{"compound": "vanadium titanium silicide VTiSi4", "space_group": "F222", "system": "(110) surface, 8.1 Å thick", "method": "rMS-RPBEl", "density of states within about 0.2 eV of the Fermi level [states/eV per atom]": 0.590}
{"compound": "BaScSi", "space_group": "P4/nmm", "system": "(100) surface, 7.2 Å film", "method": "r²SCAN", "surface energy [J/m2]": 0.87}
{"compound": "Al7P3As4", "space_group": "R3m", "system": "Si_Al (site 2 of 7), sublattice concentration 1/21", "method": "optB88-vdW", "calculated widest gap near the Fermi level [eV]": 1.343, "calculated gap between filled and empty levels [eV]": 0.000}
{"compound": "ordered Zr0.5Ti0.5Se2", "space_group": "P2/m", "system": "Re_Ti, sublattice concentration 1/4", "method": "rVV10", "density of states within about 0.4 eV of the Fermi level [states/eV per atom]": 0.339, "spin polarisation near the Fermi level [%]": -2.97, "net spin moment of the cell [μB]": 2.646, "largest spin moment on one atom [μB]": 1.471}
{"compound": "InSbO3", "space_group": "R-3", "system": "two-dimensional (2D) nanosheet, number of layers: 2", "method": "r²SCAN", "mean electron mass [m_e]": 1.27}
{"compound": "Sc3CoIn3Ge2", "space_group": "P31m", "system": "Pb substituting for Ge, 1 in 6", "method": "r²SCAN", "lattice constant a [Å]": 7.104, "lattice constant c [Å]": 4.050, "mean distance from the doped site to its 9 nearest neighbours [Å]": 2.982, "change in volume per atom [%]": 2.457}
{"compound": "Au2Cu3InSn6 intermetallic", "space_group": "P-3m1", "system": "(10-10) surface, 7.4 Å thick", "method": "HSE12", "calculated band gap [eV]": 0.00}
{"compound": "ordered Ba0.25Ca0.75O", "space_group": "Pm-3m", "method": "r²SCAN", "remark": "doubtful: the cell and its end members may not have kept one structure", "energy of mixing from BaO and CaO in the Fm-3m structure [meV/atom]": 187.2}